Simulation summary

At the r²SCAN level, rhombohedral BaTiO3 (R3m) shows an ECS flatness of 1.

According to r²SCAN+rVV10, ordered Mg0.8Zn0.2Se (R3m, rhombohedral) has an ECS flatness of 1, an average surface energy of the equilibrium crystal shape of 0.61 J m-2 and a Wulff shape sphericity Ψ of 0.90.

At the r²SCAN+rVV10 level, GaSr3Na3As4 (P63mc, hexagonal) shows an ECS flatness of 1 and an average surface energy of the equilibrium crystal shape of 0.67 J m-2.

According to r²SCAN, Mo2Sc5 (C2/m, monoclinic) (remark: with most of the surface rearranged) has an ECS flatness of 1.05 and a Wulff shape sphericity Ψ of 0.94.

According to r²SCAN+rVV10, ordered Hg0.25Zn0.75Te (Pmn21, orthorhombic) has an ECS flatness of 1.034, an area fraction of the dominant facet family in the Wulff shape of 20 %, an average surface energy of the equilibrium crystal shape of 0.39 J m-2 and an E_f of a 5 nm nanoparticle of -0.337 eV atom⁻¹.

According to r²SCAN+U+rVV10, Fe5Na3O9 (C2/c, monoclinic) has an ECS flatness of 1.42 and an average surface energy of the equilibrium crystal shape of 1.10 J m-2.

At the r²SCAN+rVV10 level, SnAg2Se2S (Cmc21, orthorhombic) shows an ECS flatness of 1.43, an area fraction of the dominant facet family in the Wulff shape of 40 % and an average surface energy of the equilibrium crystal shape of 0.354 J m-2.

According to r²SCAN+rVV10, In2Zn3Se6 (R3, rhombohedral) has an ECS flatness of 1 and an average surface energy of the equilibrium crystal shape of 0.61 J m-2.